DFT results

With HISS, we obtain for a neutral vacant Fe site (Vac_Fe) in cryolite-type Na₃FeF₆ (periodic cell with 40 atoms) (remark: doubtful) a calculated maximum bandgap in the neighbourhood of the Fermi energy of 1.912 eV.
With DFT (r2SCAN), we obtain for neutral P on the Cd site (P_Cd) in BaCdP₂O₇ (P1̄) (periodic cell with 44 atoms) a calculated maximum bandgap in the neighbourhood of the Fermi energy of 2.090 eV and a calculated highest occupied to lowest unoccupied eigenvalue gap of 2.090 eV.